LDA run on HfAu₂Zn [Fm3̄m] finished: atomic volume = 16.5 Å^3/atom